Calculated properties

| formula | space group | system | theory | remark | result |
|---|---|---|---|---|---|
| LiYF4 | I41/a | at 300 K | r2SCAN | - | median free path (heat carriers) 31 nm; median speed (heat carriers) 2.8 km/s; median lifetime (heat carriers) 9.2 ps |
| half-Heusler TiCoAs | F-43m | - | r2SCAN | signs depend on the cell's orientation | piezoelectric stress coefficient (e14) -0.67 C/m² |
| CsNa$_2$Be$_6$(BO$_3$)$_5$ | C2 | - | r2SCAN | - | rms displacement at 298 K (Cs, a) 0.135 Å; rms displacement at 298 K (Cs, b) 0.151 Å; rms displacement at 298 K (Cs, c) 0.217 Å; rms displacement at 298 K (Na, a) 0.125 Å; rms displacement at 298 K (Na, b) 0.126 Å; rms displacement at 298 K (Na, c) 0.114 Å |
| BaAu2GeS4 | C2221 | at 600 K | r2SCAN | - | frequency below which heat is carried in 100 nm grains (50%) 32 cm-1; frequency below which heat is carried in 100 nm grains (90%) 74 cm-1 |
| samarium rhodium carbide (SmRh$_3$C) | Pm$\bar{3}$m | - | r2SCAN | - | highest phonon energy 73 meV |
| Ca4MgAl2Si3O14 | P1 | holes | HSE06 + SOC | The holes are so heavy that they may hop rather than move in bands, which the calculation assumes | Seebeck coefficient at 600 K (doping 1e+18 per cm³) 741 μV/K; Seebeck coefficient at 600 K (doping 1e+19 per cm³) 543 μV/K; Seebeck coefficient at 600 K (doping 1e+20 per cm³) 343 μV/K; Seebeck coefficient at 600 K (doping 1e+21 per cm³) 134 μV/K |
| indium fluoride (InF$_2$) | C2/c | 300 K | r2SCAN | - | lattice thermal conductivity (a) 0.91 W/(m K); lattice thermal conductivity (b) 0.97 W/(m K); lattice thermal conductivity (c) 1.1 W/(m K) |
| Sr2FeO3F | P4/nmm | - | HSE06 | - | electronic permittivity 3.64; refractive index 1.91; birefringence 0.163; reflectance below the gap 0.097; electronic polarisability 11.0 Å³ per formula unit |
| CoIn$_2$O$_4$ (cobalt indate) | Fd$\bar{3}$m | 600 K | r2SCAN+U | - | cubic forces at classical thermal displacements percent of harmonic 25; four phonon percent of heat carrying phonons scattering 10; tunnelling percent of conductivity 5 |
| orthorhombic EuFeO$_3$ | - | - | HSE06 | - | electronic permittivity 5.29; refractive index 2.30; birefringence 0.017; reflectance below the gap 0.155; electronic polarisability 8.16 Å³ per formula unit |
| chalcopyrite CuGaSe2 | I-42d | at 600 K | r2SCAN | - | cubic forces at classical thermal displacements percent of harmonic 30; four phonon percent of heat carrying phonons scattering 26; tunnelling percent of conductivity 5 |
| sodium silver sulfide (Na$_3$AgS$_2$) | Ibam | - | r2SCAN | - | rms displacement at 298 K (S, a) 0.115 Å; rms displacement at 298 K (S, b) 0.118 Å; rms displacement at 298 K (S, c) 0.131 Å |
| Ti3O3N2 | Cmcm | at 300 K | r2SCAN | - | cubic forces at classical thermal displacements percent of harmonic 13; four phonon percent of heat carrying phonons scattering 8; tunnelling percent of conductivity 7 |
| cadmium zinc selenide (CdZn$_3$Se$_4$) | Amm2 | - | r2SCAN+rVV10 | - | rms displacement along one axis at 0 K (Cd) 0.046 Å; rms displacement along one axis at 0 K (Zn) 0.049 Å; rms displacement along one axis at 0 K (Se) 0.043 Å |
| As2LaO2YZn2 | P4mm | - | r2SCAN | signs depend on the cell's orientation | ions' part of the Pockels coefficient (r33) -1.40 pm/V; ions' part of the Pockels coefficient (r13) 0.62 pm/V; ions' part of the Pockels coefficient (r51) -0.27 pm/V |
| Ca$_2$TeO$_5$ | C2/c | - | r2SCAN | - | isochoric specific heat at 298 K 0.530 J/(g K) |